Compound & Space group & System & Method & Remark & Result \\
\hline
Mg$_2$SnGeO$_6$ & Cm & +1.6% isotropic strain within the (100) plane & PBEsol & - & ΔE vs. the undeformed cell 3.365 meV/atom; average in-plane normal stress (+ tensile, − compressive) 3.026 GPa \\
In2PAs & P-4m2 & +2.25% shear strain between [001] and [100] & GFN1-xTB (tight binding) & - & ΔE vs. the undeformed cell 1.006 meV/atom; σ$_{shear}$ 0.537 GPa \\
Mg$_2$ZnO$_3$ (magnesium zinc oxide) & P-3m1 & -1.2% uniaxial deformation along [0001] & BLYP & - & ΔE vs. the undeformed cell 1.368 meV/atom; σ$_{uniaxial}$ (tensile > 0) -3.611 GPa \\
intermetallic Cu$_2$NiSn & Pm & +3% [001]/[010] shear strain & PET-OMat-S (machine-learned potential) & - & ΔE vs. the undeformed cell 1.935 meV/atom; σ$_{shear}$ 1.443 GPa \\
Ga$_3$PAs$_2$ & P3m1 & +3.38% [1-100]/[0001] shear strain & GFN1-xTB (tight binding) & - & ΔE vs. the undeformed cell 2.356 meV/atom; σ$_{shear}$ 0.976 GPa \\
monoclinic K$_2$SnCl$_6$ & - & biaxially strained by +2.4% in the (010) plane, cell otherwise fixed & PBEsol & - & ΔE vs. the undeformed cell 1.685 meV/atom; average in-plane normal stress (+ tensile, − compressive) 0.489 GPa \\
Mo4S7Se & Cm & +1% uniaxial strain along [010] & GFN1-xTB (tight binding) & doubtful: it relaxed to a cell whose proportions differ from the given one's by over 8% & ΔE vs. the undeformed cell 0.744 meV/atom; σ$_{uniaxial}$ (tensile > 0) 1.290 GPa \\
intermetallic Al$_2$Cu & P-3m1 & +1.2% isotropic strain within the (0001) plane & EAM (force field) & - & ΔE vs. the undeformed cell 3.049 meV/atom; average in-plane normal stress (+ tensile, − compressive) 2.813 GPa \\
diamond (C) & - & +2.4% isotropic strain within the (001) plane & SCC-DFTB (tight binding) & - & ΔE vs. the undeformed cell 24.77 meV/atom; average in-plane normal stress (+ tensile, − compressive) 28.12 GPa \\
β-NaS & P6$_3$/mmc & biaxially strained by +3% in the (11-20) plane, cell otherwise fixed & PBE+D3 & - & ΔE vs. the undeformed cell 7.027 meV/atom; average in-plane normal stress (+ tensile, − compressive) 1.507 GPa \\
ordered Ge$_{0.625}$Si$_{0.375}$ & R3m & +1.5% uniaxial deformation along [0001] & GFN1-xTB (tight binding) & - & ΔE vs. the undeformed cell 1.851 meV/atom; σ$_{uniaxial}$ (tensile > 0) 1.674 GPa \\
cubic SrZrO$_3$ & - & +3% isotropic strain within the (111) plane & rigid-ion Morse (force field) & - & ΔE vs. the undeformed cell 21.92 meV/atom; average in-plane normal stress (+ tensile, − compressive) 7.963 GPa \\
ordered Hg$_{0.5}$Zn$_{0.5}$S & P3m1 & +1% isotropic strain within the (10-10) plane & PET-OMAD-S+D3(BJ) (machine-learned potential) & - & ΔE vs. the undeformed cell 1.333 meV/atom; average in-plane normal stress (+ tensile, − compressive) 1.009 GPa \\
ordered In$_{0.5}$Al$_{0.5}$Bi & R3m & -0.8% isotropic strain within the (0001) plane & PBEsol & - & ΔE vs. the undeformed cell 1.269 meV/atom; average in-plane normal stress (+ tensile, − compressive) -0.644 GPa \\
CuSnO$_2$ (copper tin oxide) & - & atomically thin sheet, +1.5% in-plane biaxial strain & PBEsol & - & ΔE vs. the undeformed cell 5.041 meV/atom; average in-plane stress σ$_{2D}$ (+ tensile, − compressive) 1.563 N/m \\
α-quartz-type GaAsO$_4$ & - & biaxially strained by +3% in the (11-20) plane, cell otherwise fixed & MACE-MPA-0 (machine-learned potential) & - & ΔE vs. the undeformed cell 6.433 meV/atom; average in-plane normal stress (+ tensile, − compressive) 2.132 GPa \\
C14 HfFe$_2$ & - & +2.25% uniaxial deformation along [0001] & PET-OMat-S (machine-learned potential) & - & ΔE vs. the undeformed cell 3.880 meV/atom; σ$_{uniaxial}$ (tensile > 0) 4.002 GPa \\
ordered Cd$_{0.75}$Zn$_{0.25}$S & P-43m & -1% isotropic strain within the (001) plane & Stillinger-Weber (force field) & - & ΔE vs. the undeformed cell 1.666 meV/atom; average in-plane normal stress (+ tensile, − compressive) -1.157 GPa \\
Nb3CN2 & P-3m1 & -1.2% biaxial strain in the (0001) plane & PET-MAD-S 1.6 (machine-learned potential) & - & ΔE vs. the undeformed cell 2.492 meV/atom; average in-plane normal stress (+ tensile, − compressive) -2.897 GPa \\
ordered Mg$_{0.5}$Zn$_{0.5}$O & P-4m2 & -1% isotropic strain within the (001) plane & SCAN & - & ΔE vs. the undeformed cell 1.300 meV/atom; average in-plane normal stress (+ tensile, − compressive) -1.306 GPa \\
NaBiZr$_2$O$_6$ (sodium bismuth zirconium oxide) & R3 & biaxially strained by +2% in the (10-10) plane, cell otherwise fixed & PBEsol & - & ΔE vs. the undeformed cell 8.059 meV/atom; average in-plane normal stress (+ tensile, − compressive) 4.512 GPa \\
NbSSe & P-6m2 & -3% uniaxial deformation along [0001] & LDA & - & ΔE vs. the undeformed cell 4.520 meV/atom; σ$_{uniaxial}$ (tensile > 0) -2.681 GPa \\
ordered Mg$_{0.5}$Cd$_{0.5}$S & R3m & +1.5% isotropic strain within the (10-10) plane & PBEsol & - & ΔE vs. the undeformed cell 2.430 meV/atom; average in-plane normal stress (+ tensile, − compressive) 1.192 GPa \\
InGaO3 & Cm & -3% uniaxial strain along [010] & PET-OMAD-S (machine-learned potential) & - & ΔE vs. the undeformed cell 7.764 meV/atom; σ$_{uniaxial}$ (tensile > 0) -6.944 GPa \\